Calculated properties

formula  symmetry  system  theory  remark  effective mass of electrons [m_e]
rhombohedral MgCdZnS3  R3m  -  r²SCAN  -  0.21
orthorhombic In2Ga2AlP5  Imm2  -  r²SCAN  doubtful  0.39
trigonal SnPt3S8  P-3m1  -  HSE06+D3(BJ)  -  0.61
CdSnCl6  R-3  -  rev-vdW-DF2+SOC  -  0.46
trigonal RbLiAg2Te2  P-3m1  -  r²SCAN  -  0.14
rhombohedral La3Au3Bi2SbH3  R3  -  LDA  doubtful: the gap is so narrow that the bands may be inverted  0.93
monoclinic Ba4SbAs3O14  C2/m  -  r2SCAN+D3(BJ)  -  0.34
rhombohedral In2Al3As4Sb  R3m  -  TASK  -  0.11
rhombohedral PbSc2SnO6  R3  -  r²SCAN  -  0.77
CsTlCuAgBr3Cl  P1  -  r2SCAN+SOC  -  0.66
rhombohedral Zn2AlBiO6  R3  -  PBEsol  -  0.20
rhombohedral MgCdZn3Se5  R3m  -  PBEsol  -  0.10
NaLi2AlF6  R-3  -  r2SCAN+rVV10  -  0.64
rhombohedral SrSb2HfO6  R3  -  PBEsol  -  0.85
BaO4I2  Ccce  -  PBEsol  doubtful  1.17
cubic Hf4Ir4Bi3Sb  P-43m  -  HSE06  -  0.08
tetragonal AgAlSiSe4  I-4  -  r²SCAN  -  0.23
orthorhombic Sr2SnBi2  Cmc21  -  TASK  -  0.26
NaNCO  R3m  at 5 GPa  LDA  -  0.62
monoclinic Ba2CaPbTe4  P2/m  -  MVS  doubtful  0.41
tetragonal CsClF  I4/mmm  -  r²SCAN  -  2.51
monoclinic Rb4AuI2Cl  P2/m  -  PBEsol  doubtful  0.74
rhombohedral MgCdZn5S7  R3m  -  r²SCAN  -  0.22
trigonal BTeF  P3m1  -  r2SCAN+rVV10  doubtful  0.36
trigonal HIrS2  P3m1  -  r²SCAN  -  0.46
monoclinic Sr2SnS4  P21/m  -  rev-vdW-DF2  -  0.38
monoclinic Cs2Rb2Li2BiSb  Pm  -  TASK  -  0.28
trigonal Mo4Se5Te3  P3m1  -  r2SCAN+rVV10  -  0.67
tetragonal ScBiV2O8  I-4m2  -  r²SCAN  -  1.38
tetragonal LiLa2AuO2Te2  P-4m2  -  WC  doubtful  0.23
HgMg3Se4  P-43m  -  LDA  -  0.12
triclinic Lu2Nb2S3O5  P1  -  r²SCAN  doubtful  1.70